3C-SiC (F-43m, cubic), S_C center
functional: DFT-r2SCAN
net atomic charge of S from Bader analysis, defect charge state +2: -1.65 e
net atomic charge of S from Bader analysis, defect charge state +1: -1.64 e

one Ni atom on free-standing monolayer 1H-WSe2 with one Se vacancy in the upper face
functional: RPBE on r2SCAN+rVV10 geometries
remark: the same calculation in r2SCAN+rVV10 missed its lab check; the path crosses beside the opening
saddle-point energy for permeation relative to the free atom: -0.54 eV
energy at the top of the pass-through path measured from the adatom state on the pristine monolayer: 1.47 eV

unimolecular decomposition VOF⁻ → F⁻ + VO in vacuum
functional: ωB97M-V//ωB97X-D3(BJ)
remark: not checked against measurements
E_diss at 0 K: 3.96 eV

monoclinic HfO2(001) sandwiched between Ti3AlC(001) electrodes, Al atom (bonded to 8 Ti at 2.65 to 2.84 Å; in the electrode's outer plane) in a stack
functional: PBEsol ΔSCF on r2SCAN geometries
remark: atoms' shifts narrowly missed their lab check; one small model of the interface; the stack's own moments are left out
XPS binding energy of Al 2p with respect to the Fermi level, calibrated to a single experimental line: 71.95 eV

SiH2 adsorbate on Ni-terminated δ-Ni2Si(100) (lattice axes b < a < c)
functional: optB88-vdW//rev-vdW-DF2
remark: the same calculation in rev-vdW-DF2 missed its lab check
formation energy with SiH4(g) and H2(g) as reference states: -1.03 eV

gas-phase formation of MoHF4 and AlH2F from MoF5 and AlH3 via ligand exchange
functional: PBE0-D3(BJ)//ωB97X-D3(BJ)
remark: not checked against measurements
enthalpy change from reactants to products at 298 K: -94.6 kJ mol⁻¹

H-covered Si(001)-2×1, with its top three layers of Ge, reaction H* + H* → H2(g) (recombinative desorption) at the two atoms of one dimer (Ge-H and Ge-H), 2.36 nm² surface cell
functional: rev-vdW-DF2//r2SCAN+rVV10
remark: not checked against measurements; other bonds change too; the surface rearranged as it relaxed
reaction energy ΔE_r to the isolated products: 0.96 eV
reaction energy with products still adsorbed: 0.90 eV
desorption energy of the gas-phase product: 0.06 eV

the reaction OH* → H* + O* on Pt(111)
functional: harmonic transition-state theory on rev-vdW-DF2
remark: this method missed its lab check on barriers
lg(k_fwd/s⁻¹) at 200 °C: 3.9
lg(k_fwd/s⁻¹) at 300 °C: 5.5
lg(k_fwd/s⁻¹) at 400 °C: 6.6
common logarithm of the rate constant of the back reaction in s⁻¹ per site, at 300 °C and unit coverages: 4.3

Al(CH3)2F on Al-terminated RuAl(100)
functional: optB88-vdW//rev-vdW-DF2
remark: the same calculation in rev-vdW-DF2 missed its lab check
binding energy to the surface (negative if bound): -1.93 eV
reaction energy to form it from solid aluminum and gaseous CH4, HF and H2: -2.27 eV

gas-phase reaction Si2Cl6 → 2 SiCl3
functional: a collision-limit estimate on ωB97M(2)//PBE0-D3(BJ) with Lindemann falloff
remark: not checked against measurements
log10 of the upper limit to the rate constant in s⁻¹ at 300 °C in 100 Pa of N2: -9.8

the gas-phase ion-pair formation e⁻ + GeH3(OMe) → GeH3⁻ + OCH3⁺ (rearranged) + e⁻
functional: PBE0-D3(BJ)//ωB97X-D3(BJ)
remark: not checked against measurements
minimum energy thermochemically required for the reaction at 0 K: 9.28 eV

InGaZnO4 (amorphous), Zn atom (bonded to 4 O; to 5 O without the defect; 3.50 Å from the defect) at an O vacancy holding one H (charge -1; as H on metal; the missing O was bonded to 1 In, 2 Ga and 1 Zn; nearest metals Zn at 1.8 Å, Ga at 2.2 Å, Ga at 2.4 Å, In at 2.5 Å and Ga at 2.9 Å)
functional: DFT-r2SCAN
remark: not checked against measurements; a learned potential made the glass; it may ionize in a larger cell; metals trap two of the electrons, and in HSE06 such forms are almost never as stable as charge +1; includes a lasting rearrangement of the glass; without the cell's charged background, about 0.2 eV higher per unit of positive charge; with the core hole its sign may differ
Zn 1s BE shift (initial state only) vs. mean Zn BE of the defect-free film: -0.13 eV
initial-state Zn 1s core-level binding energy shift relative to the same atom in the defect-free structure: -0.02 eV

atomic F adsorbed on a free monolayer of h-BN, coverage of 0.74 nm⁻²
functional: r2SCAN+rVV10
remark: not checked against measurements; the gap nearly closes, so it's sensitive to the cell and method
ΔE_ads (negative means binding): -1.61 eV
adsorption energy referenced to half a gas-phase F2 molecule: -0.75 eV

β-Si3N4(0001) termination carrying 6.0 NH2 + 6.0 NH per nm², C atom (in C2F3O2, which has no bond to the surface; bonded to 3 F and C) of reacted CF3COOH (split into C2F3O2 (with no bond to the surface) and H (on N)), surface coverage 0.67 nm⁻²
functional: r2SCAN on r2SCAN+rVV10 geometries
remark: other products may be lower
Bader charge on C in the ground state: 1.78 e
net Bader charge of the core-ionized carbon atom, core-hole charge included: 0.92 e
adsorbate's uptake of Bader electrons in response to core ionisation (overstates the charge transfer): 0.09

BaZn2Si2 (I4/mmm), r2SCAN structure
functional: HSE06 + Boltzmann transport with a constant relaxation time
remark: the same calculation in r2SCAN missed its lab check on Hall coefficients for a constant mean free path; a component's sign depends on the scattering that is assumed
normal Hall coefficient at 295 K (low field along a, negative for n-type conduction): 6.09 ×10⁻¹⁰ m³/C
ordinary weak-field Hall coefficient at 295 K with the field along the c axis (negative for electron-like carriers): -1.15 ×10⁻¹⁰ m³/C
orientationally averaged weak-field ordinary Hall coefficient at 295 K: 3.68 ×10⁻¹⁰ m³/C

substrate-free Hf0.5Zr0.5O2 film 5 cation layers thick, cut parallel to the (111) plane of the monoclinic P21/c crystal, alternating Hf/Zr atomic layers, clean surfaces
functional: one-shot HSE06 on r2SCAN+rVV10 orbitals and geometries
remark: this method missed its lab check; the k-mesh can miss a band edge
ionization energy (IE) from the bulk VBM to the mean vacuum level of the two faces: 8.00 eV